hexagonal TbRh3B2 (space group P6/mmm, hexagonal) / DFT-r2SCAN / absorptive part of the interband relative permittivity at 0.5 eV: 38 / absorptive part of the interband relative permittivity at 0.75 eV: 41 / absorptive part of the interband relative permittivity at 1 eV: 27 / absorptive part of the interband relative permittivity at 1.25 eV: 26 / absorptive part of the interband relative permittivity at 1.5 eV: 28 / absorptive part of the interband relative permittivity at 2 eV: 15
hexagonal SrPt3Zn2 (space group P6/mmm, hexagonal) / DFT-r2SCAN / absorptive part of the interband relative permittivity at 0.5 eV: 38 / absorptive part of the interband relative permittivity at 0.75 eV: 16 / absorptive part of the interband relative permittivity at 1 eV: 23 / absorptive part of the interband relative permittivity at 1.25 eV: 23 / absorptive part of the interband relative permittivity at 1.5 eV: 16 / absorptive part of the interband relative permittivity at 2 eV: 19